monoclinic Rb₂Tl₂Se₂S in C2/m was studied in r²SCAN+rVV10 shifted to the HSE06 gap, where its onset of direct absorption at 10 per μm equals 0.99 eV.
orthorhombic CsRbAu₂O₂ in Amm2 was studied in r²SCAN+rVV10 shifted to the HSE06 gap, where its onset of direct absorption at 10 per μm equals 3.45 eV.
Within r²SCAN+U shifted to the HSE06 gap, monoclinic Li₃Fe(CO₃)(PO₄) in P2₁/m is found to have an onset of direct absorption at 10 per μm of 6.34 eV.
Within r²SCAN shifted to the HSE06 gap with spin–orbit coupling, Rb2PtC2 in P-3m1 is found to have an onset of direct absorption at 10 per μm of 1.94 eV and a direct absorption at 589 nm of 15 per μm.
triclinic MnNpO₄(OH)₂ in P1̄ was studied in r²SCAN shifted to the HSE06 gap, where its onset of direct absorption at 10 per μm equals 2.98 eV.
Within r²SCAN+U shifted to the HSE06 gap, monoclinic BiFeCr₂O₈ in C2/m is found to have an onset of direct absorption at 10 per μm of 2.18 eV.
Within r²SCAN+U shifted to the HSE06 gap, monoclinic NaCoMnCl₆ in C2/c is found to have an onset of direct absorption at 10 per μm of 3.37 eV.
Within r²SCAN+rVV10 shifted to the HSE06 gap, rhombohedral Li₂NbBr₆ in R3̄ is found to have an onset of direct absorption at 10 per μm of 3.34 eV.
Within r²SCAN+rVV10 shifted to the HSE06 gap, monoclinic C₃H₂KN₅O₅ in P2₁/c is found to have an onset of direct absorption at 10 per μm of 3.94 eV.
Within r²SCAN+rVV10 shifted to the HSE06 gap, tetragonal vanadium monotelluride (VTe) in P4/nmm is found to have an onset of direct absorption at 10 per μm of 1.78 eV, a direct absorption at 589 nm of 39 per μm and an efficiency of an ideal solar cell 0.5 μm thick by direct absorption of 16.1 %.
Within r²SCAN+rVV10 shifted to the HSE06 gap, Na2AgU2Se6 in C2/m is found to have an onset of direct absorption at 10 per μm of 0.82 eV.
monoclinic Ba₃ZnIrO₆ in C2/c was studied in r²SCAN shifted to the HSE06 gap, where its onset of direct absorption at 10 per μm equals 2.00 eV and its direct absorption at 589 nm equals 18 per μm.
Within r²SCAN shifted to the HSE06 gap, monoclinic CuTaO₃ in C2/m is found to have an onset of direct absorption at 10 per μm of 3.50 eV.
Within r²SCAN+rVV10 shifted to the HSE06 gap, monoclinic BaCa₂PuCl₈ in P2/m is found to have an onset of direct absorption at 10 per μm of 7.56 eV.
monoclinic Na₂Cr₂PuS₆ in C2/m was studied in r²SCAN shifted to the HSE06 gap, where its onset of direct absorption at 10 per μm equals 3.29 eV.
rhombohedral Li₄YPu₃S₈ in R3̄m was studied in r²SCAN shifted to the HSE06 gap, where its onset of direct absorption at 10 per μm equals 2.69 eV.
Within r²SCAN+rVV10 shifted to the HSE06 gap, triclinic C₂₈H₃₇N₃O₉ in P1 is found to have an onset of direct absorption at 10 per μm of 4.33 eV.
monoclinic Cr(Se₂O₅)(HSeO₃) in P2₁/c was studied in r²SCAN+U shifted to the HSE06 gap, where its onset of direct absorption at 10 per μm equals 5.18 eV.
C14H14F6N2O6S2 in P-1 was studied in r²SCAN+rVV10 shifted to the HSE06 gap, where its onset of direct absorption at 10 per μm equals 4.63 eV.
monoclinic MnZr₂TaO₈ in C2/m was studied in r²SCAN+U shifted to the HSE06 gap, where its onset of direct absorption at 10 per μm equals 5.10 eV.
Within r²SCAN shifted to the HSE06 gap, triclinic LiCa₂HgF₈ in P1̄ is found to have an onset of direct absorption at 10 per μm of 2.35 eV.
Within r²SCAN shifted to the HSE06 gap, CaNbO3 in P-1 is found to have an onset of direct absorption at 10 per μm of 2.51 eV and a direct absorption at 589 nm of 7.3 per μm.
tetragonal RbKGeBr₄ in I4mm was studied in r²SCAN+rVV10 shifted to the HSE06 gap, where its onset of direct absorption at 10 per μm equals 1.87 eV.
FeV4O12 in P1 was studied in r²SCAN+U shifted to the HSE06 gap, where its onset of direct absorption at 10 per μm equals 4.25 eV.